DFT results

Li4In2SbAs (No. 123), 1 + 1 superlattice by PBEsol => crystallographic density Dx 5.075 g/cm3, ⟨dNN⟩ 2.859 Å, lattice parameter a 4.597 Å, unit-cell parameter c 7.032 Å, average bond length from Sb to its 8 closest atoms 2.823 Å, average bond length from As to its 8 closest atoms 2.823 Å
GeSb2Se4, nanosheet by HSEsol (remark: doubtful) => electron affinity (EA) 4.79 eV
Al2AsP (No. 156), 2 + 2 superlattice by PBEsol => hole effective mass mh* harmonically averaged over directions 0.338 mₑ
Al2SbAs (No. 26), 1 + 1 superlattice by PBE => volume 26.7 Å³/atom
Cd2SSe (C2/m) by LAK => calculated VBM–CBM gap 0.82 eV
WGeSi (I4mm) by PBE => electronic DOS in a window of about ±0.4 eV centered on the Fermi energy 0.210 states/eV per atom
PdCuSn2 (No. 51) by r2SCAN (remark: doubtful: it includes the strain energy of another functional's geometry) => formation energy per atom -0.23 eV/atom
CsRbSnCl6 (No. 166), 2 + 2 superlattice by LDA (remark: doubtful: it includes the strain energy of another functional's geometry) => formation energy per atom -1.71 eV/atom
InGaTe2, nanosheet, two layers, parallel, Te over Ga by vdW-DF-cx => calculated VBM–CBM gap 0.91 eV
Mg3Sb2As4 (No. 215) by r2SCAN => crystallographic density Dx 4.060 g/cm3, ⟨dNN⟩ 2.728 Å, lattice parameter a 6.316 Å, average bond length from As to its 5 closest atoms 2.733 Å
ZrNbN2 (No. 12) by PBEsol => electronic DOS in a window of about ±0.4 eV centered on the Fermi energy 0.353 states/eV per atom
ZrSSe, nanosheet, two layers, parallel, S over Zr by r²SCAN+rVV10 (remark: doubtful) => IP 6.27 eV